{"compound": "Cr in the symmetric tilt Σ3(112)/[11̄0] GB of fcc Cu", "system": "solute at the most compressed Cu site of the GB, 1 atom per 0.63 nm²", "method": "r²SCAN", "remark": "this method missed its lab check", "segregation energy ΔE_seg from a bulk Cu substitutional site (negative if bound) [eV]": 0.24}
{"compound": "InAlP2", "space_group": "P-4m2", "system": "Pd on In's site", "method": "HSE", "r_min(Pd–P), charge state q = -2 [Å]": 2.36, "off-center distance of the Pd dopant, charge state -2 [Å]": 0.04}
{"compound": "Aurivillius-phase SrBi₂Ta₂O₉", "space_group": "Cmc2₁", "system": "nitrogen on the oxygen site (N_{O}), Wyckoff 8b site with 1 Ta neighbours, mean distance 1.89 Å, under the most favourable growth conditions, Δμ_N = -1.03 eV and Δμ_O = -2.25 eV relative to the elemental phases", "method": "r²SCAN with HSE06 band edges", "remark": "not checked against measurements", "formation energy in the +4 charge state with the Fermi level at the valence band maximum [eV]": -3.97, "formation energy in the +3 charge state with the Fermi level at the valence band maximum [eV]": -2.41, "formation energy in the +2 charge state with the Fermi level at the valence band maximum [eV]": -0.10, "formation energy in the +1 charge state with the Fermi level at the valence band maximum [eV]": 2.03, "formation energy in the 0 charge state with the Fermi level at the valence band maximum [eV]": 3.67, "formation energy in the -1 charge state with the Fermi level at the valence band maximum [eV]": 5.14}
{"compound": "(101)-oriented alpha-cristobalite SiO₂ with 4.9 Q3 Si-OH surface sites per nm²", "system": "band of the bend of OH bonded to Si (mixed with the Si-O stretch of OH bonded to Si; 2 modes per cell) at the reacting site after the step O-MoCl4* + H2O → O-MoCl3(OH)* + HCl (earlier: MoCl5 binds at O-H and loses Cl as HCl), 1.6 nm² surface cell", "method": "r²SCAN+rVV10", "remark": "not checked against measurements; the product may have lower forms", "infrared intensity I_⊥ (per cell, field perpendicular to the surface plane) [km/mol]": 180}
{"compound": "single platinum adatom on cobalt (0001) subjected to 1.5% in-plane biaxial compression", "method": "r²SCAN+rVV10", "remark": "not checked against measurements", "hopping barrier along the easiest diffusion direction [eV]": 0.077}
{"compound": "diffusion of the interstitial N in bulk C11b MoSi2", "method": "r²SCAN", "remark": "not checked against measurements", "energy barrier for migration [eV]": 0.96}
{"compound": "a-InGaZnO (In:Ga:Zn = 3:2:1)", "system": "O atom (bonded to 1 In and 2 Ga; 3.91 Å from the defect) at interstitial H (charge -1; as a hydroxyl; nearest metals Ga at 2.4 Å, In at 2.7 Å, Ga at 2.8 Å, Ga at 3.0 Å and Ga at 3.0 Å)", "method": "HSE06 on r²SCAN geometries", "remark": "such values missed their lab check; a learned potential made the glass; metals trap two of the electrons, and in HSE06 such forms are almost never as stable as charge +1", "¹⁷O quadrupole coupling constant (C_Q) [MHz]": 2.55}
{"compound": "reaction Hf(NH2)Cp2Cl* + H* → Hf(NH2)Cp2* + HCl* on Hf/N-terminated HfN(100)", "method": "harmonic transition-state theory on rev-vdW-DF2", "remark": "this method missed its lab check on barriers; the path may rise further; the barrier may be far too high, as the path may not begin at the reactant's lowest pose; only an estimate, as no saddle converged; a reactant or product has no intact minimum", "log10 of the forward rate coefficient in s⁻¹ per surface site at 200 °C, for unit coverages of the reactants": -28.2, "log10 of the forward rate coefficient in s⁻¹ per surface site at 300 °C, for unit coverages of the reactants": -20.8, "log10 of the forward rate coefficient in s⁻¹ per surface site at 400 °C, for unit coverages of the reactants": -15.7}
{"compound": "(CH₃)₂NNH₂* dissociation into N(CH₃)₂* and NH₂* on Mo(110) with 2.7 preadsorbed CH₂CHCH₂ per nm²", "system": "supercell area of 1.12 nm²", "method": "harmonic transition-state theory on optB88-vdW//rev-vdW-DF2", "remark": "the same calculation in rev-vdW-DF2 missed its lab check on clean surfaces' barriers; the layer rearranges into a higher form than its reference, and a lower one may exist; may be too fast, as any rise to the separated fragments isn't counted", "decadic logarithm of the forward rate coefficient in s⁻¹ at 200 °C": 10.4, "decadic logarithm of the forward rate coefficient in s⁻¹ at 300 °C": 10.8, "decadic logarithm of the forward rate coefficient in s⁻¹ at 400 °C": 11.1}
{"compound": "the reaction WO2Cl2(g) + 3 HCOOH(g) → W(s) + 3 CO2(g) + 2 HCl(g) + 2 H2O(g)", "method": "optB88-vdW//rev-vdW-DF2", "remark": "this method missed its lab check, putting depositions too far uphill", "reaction energy without zero-point or thermal corrections [eV]": 1.05, "reaction free energy at 200 °C with each gas at 1 bar [eV]": -0.87, "reaction free energy at 300 °C with each gas at 1 bar [eV]": -1.23, "reaction free energy at 400 °C with each gas at 1 bar [eV]": -1.59}
{"compound": "elementary step SiCl₃CH₂CHCH₂* → SiCl₂CH₂CHCH₂* + Cl* at the Co/Si-terminated (110) surface of CoSi₂", "method": "RPBE//rev-vdW-DF2", "remark": "not checked against measurements", "Δ_rE for separately adsorbed species [eV]": -0.68}
{"compound": "clean MnO(100) slab", "system": "reaction Mn* + NbF5(g) → [1 Nb in Mn's place, with 3 F adsorbed]* + MnF2(g) at a top Mn atom (originally bonded to 5 O), 1.35 nm² supercell", "method": "ωB97M-V//r²SCAN+rVV10", "remark": "not checked against measurements", "reaction energy of the conversion [eV]": 0.17}
{"compound": "β-Si₃N₄", "system": "pair made of carbon on the silicon site and carbon on the silicon site (C_{Si}–C_{Si}), net magnetization 0 μB (q = 0), 1 μB (q = -1), metastable geometry for q = -1", "method": "DD-r²SCAN", "remark": "one charge is never the lowest (negative U); the pair isn't bound at some charges; other motions may carry the capture; such barriers missed their lab check, and real ones can be far lower", "Marcus barrier for electron capture in charge state 0 [eV]": 0.68}
{"compound": "oxygen vacancy in amorphous mixed In–Sn oxide, metal ratio In:Sn = 1:1", "system": "E_F = E_C, 10 sampled sites capable of trapping electrons", "method": "HSE06 (relaxed in HSE06)", "remark": "a learned potential made the glass; not checked against measurements", "percentage of sites with q = +2 as the lowest-energy charge state [%]": 80, "percentage of sites with q = 0 as the lowest-energy charge state [%]": 20}
{"compound": "slab of GaN with SiO₂-covered polar faces", "system": "Si atom (bonded to 1 H at 1.48 Å and 3 O at 1.62 to 1.63 Å; 2.6 Å from the defect's centre; 2.3 Å into the amorphous SiO2 from the interface at the Ga face (0001) of GaN) at an O vacancy (charge +2; 2.5 Å into the amorphous SiO2 from the interface at the Ga face (0001) of GaN) in a stack", "method": "HSE06 ΔSCF", "remark": "atoms' shifts narrowly missed their lab check; one small model of the interface; a bond of the stack has broken; this charge may be bound only by the small cell; the frozen core made Si's shifts 12% too large in test molecules", "ΔBE(Si 2p) vs. the interior mean of defect-free amorphous SiO₂ [eV]": -0.23}
{"compound": "clean wurtzite ZnO(101̄0)", "system": "ordered monolayer of the thiol C12H10S (R-SH → RS* + H*, R = biphenyl-4-yl, H* on a surface anion), 2.98 molecules per square nanometre, with 1 in the computational cell", "method": "r²SCAN+rVV10 on rev-vdW-DF2 geometries", "remark": "this kind of calculation missed its lab check; such changes were mostly too negative", "work function change upon coating (vacuum level shift, no band bending) [eV]": -0.63}